Formula; Symmetry; Case; Method; Theoretical band gap [eV]
ScTa2Ru (010) surface; Immm; t_film = 9.0 Å; HSE06; 0.00
SrIr4Ga2Ge4 (001) surface; I-42m; t_film = 8.9 Å; LDA; 0.00
Sc2TiRu3Si3; Amm2; (010) surface, 17.4 Å film; HSE12; 0.00
LaAuS2; Pmma; (001) surface, 11.5 Å film; HISS; 1.79
RbTlS (11-20) surface; P3m1; t_film = 6.4 Å; HSE06; 2.18
MgAuSb; -; (110) film, about 11 Å thick (on the ordered crystal's own axes), with Zn for the outermost Mg; PBEsol; 0.00
ScAsS3; P21/m; -; HSE06+D3(BJ); 1.25
Mg2CdHgTe4; I-4; -; HSE06; 1.92
V2SnO6 (11-20) surface; P-31m; t_film = 7.3 Å; HSE06; 1.98
TeSe5; C2; -; LDA; 0.20
BaMnF6; R-3m; -; SOGGA11; 2.08
YInSe3; P21/m; (010) surface, 6.2 Å film; HSE12; 2.67